{"compound": "interstitial H near the interface of Al2O3 on cation-terminated In0.5Ga0.5As(001)", "system": "4.4 Å into the amorphous Al2O3 from interface 1, the upper cation-terminated (001) face of In0.5Ga0.5As against Al2O3, bonded to 1 O at charge +1, bonded to 1 Al at charge -1", "method": "r2SCAN", "remark": "one site in one model; shallow levels aren't counted; its depth differs with its charge", "stable charge across the gap of In0.5Ga0.5As [e]": 1}